DFT results

formula & symmetry & case & method & remark & result \\
\hline
cobalt digermanide & Fm-3m, no. 225 & - & SCAN+rVV10 & - & atomic volume 14.3 Å^3/atom \\
Cu2NiAl3 & P4/mmm, no. 123 & - & DFT-r2SCAN & - & DOS near EF (about ±0.2 eV) 0.207 states/eV per atom; polarization-averaged intraband plasma energy 6.465 eV; unscreened plasma energy in the basal plane 6.465 eV; unscreened plasma frequency along c 6.464 eV; directionally averaged resistivity–mean free path product 12.48 10⁻¹⁶ Ω m²; basal-plane ρλ 12.25 10⁻¹⁶ Ω m² \\
V2MoO8 & Cmm2, no. 35 & ε_biax = +1% in the (001) plane & CHGNet 0.3.0 (machine-learned potential) & - & energy relative to the unstrained structure 2.384 meV/atom; mean in-plane normal stress in the tension-positive convention 2.774 GPa \\
Lu3YO & Pm-3m, no. 221 & at 0.5 gigapascals & DFT (LDA) & - & atomic volume 20.6 Å^3/atom \\
Ba2RuH6 & Fm-3m, no. 225 & - & DFT-r2SCAN & - & mass density 4.894 g/cc; nearest-neighbor distance averaged over all atoms 1.978 Å; unit cell dimension a 8.032 Å; ⟨d⟩ from the Ba site to its 12 NNs 2.853 Å \\
Pb2Sn2HgS5 & Cm, no. 8 & - & TASK & doubtful & me* 0.26 m_e \\
ZrZnAlIn & Pmmm & - & DFT-PBEsol & - & atomic volume 18.0 Å^3/atom \\
Ca3Zn2Ga & P4/mmm & - & WC & without LO-TO splitting & top zone-centre optical mode 189 cm⁻¹ \\